[DD-r2SCAN] baddeleyite-type hafnium(IV) oxide, P_O center, O site surrounded by 3 Hf atoms averaging 2.08 Å away, m_tot(q = +2) = 1 μB, m_tot(q = +1) = 0 μB, q = +1 not in its ground-state configuration (remark: it has rearranged away from the named sites; one charge is never the lowest (negative U); the host also self-traps holes; such values missed their lab check): Eem^vert (h⁺ capture, initial q = +1) = 2.12 eV, optical ionization energy (vertical) for hole detrapping from charge +2 = 4.13 eV
[DD-r2SCAN] low quartz (silicon(IV) oxide), V_O-Hf_Si complex, μ_tot(q = +2) = 0 μB, μ_tot(q = +1) = 1 μB, q = +1 in a metastable atomic configuration (remark: it has rearranged away from the named sites; one charge is never the lowest (negative U); an unsure charge correction; such values missed their lab check): classical (Franck-Condon) emission energy for radiative electron capture at charge +2 = 1.97 eV, vertical photoionisation energy for electron release from charge state +1 = 5.86 eV, Eem^vert (h⁺ capture, initial q = +1) = 4.72 eV, optical ionization energy (vertical) for hole detrapping from charge +2 = 8.61 eV
[HISS] c-elemental silicon, Pt_Si-Ga_Si complex, μ_tot(q = 0) = 1 μB, μ_tot(q = -1) = 0 μB (remark: the spin is unsure; such values missed their lab check): classical (Franck-Condon) emission energy for radiative electron capture at charge 0 = 0.31 eV, vertical photoionisation energy for electron release from charge state -1 = 0.71 eV, Eem^vert (h⁺ capture, initial q = -1) = 0.71 eV, optical ionization energy (vertical) for hole detrapping from charge 0 = 1.11 eV